Calculated properties

Within r2SCAN+rVV10, a Si atom (in Cl4H2NSi2; bonded to N, Cl and Si, and to N of the surface) of the adsorbed product of the step N-Si(SiCl3)Cl2* + NH3 → N-Si(SiCl3)Cl(NH2)* + HCl (earlier: Si2Cl6 binds at N-H and loses Cl as HCl; SiCl3 = trichlorosilyl) on β-Si3N4(0001) termination carrying 6.0 NH2 + 6.0 NH per nm² (coverage 0.67 per nm²) (remark: the product may have lower forms) is found to have a Si–N bond length of 1.69 angstrom, a Si–Cl bond length of 2.09 angstrom, a d_Si-Si of 2.35 angstrom, a r(Si_ads–N_surf) of 1.69 angstrom and a height along the surface normal, measured from the adsorbate-free slab's topmost heavy atom of 1.7 angstrom.